{"compound": "α-cristobalite SiO2(101) with 4.9 single silanols per nm²", "system": "surface O atom (bonded to H and Si, and to Zr of the adsorbate; level with the adsorbate-free surface's top heavy atom) beside the adsorbed product of the step O-ZrCl3* + H2O → O-ZrCl2(OH)* + HCl (earlier: ZrCl4 binds at O-H and loses Cl as HCl), coverage 0.61 per nm²", "method": "HSE06 ΔSCF on r2SCAN+rVV10 geometries", "remark": "its lab check passed, but had no case like this; the product may have lower forms", "O 1s BE (vs. E_vac of the adsorbate-free surface, one-point calibration to experiment) [eV]": 539.19, "ΔBE(O 1s) vs. the substrate peak [eV]": 1.23}
{"compound": "OH-terminated amorphous Al2O3 (7.2 OH nm⁻²)", "system": "surface O atom (bonded to 3 Al; 3.0 Å below the adsorbate-free surface's top heavy atom) beside reacted SiMeCl3 (split into CH3Cl2Si (on O) and Cl (with no bond to the surface)), 0.90 nm⁻² coverage", "method": "PBEsol ΔSCF on r2SCAN+rVV10 geometries", "remark": "its lab check passed, but had no case like this; one small patch, and a learned potential made the glass; the surface is metastable, as it has a lower form; other products may be lower", "O 1s BE (vs. E_vac of the adsorbate-free surface, one-point calibration to experiment) [eV]": 535.76, "ΔBE(O 1s) vs. the substrate peak [eV]": -0.28}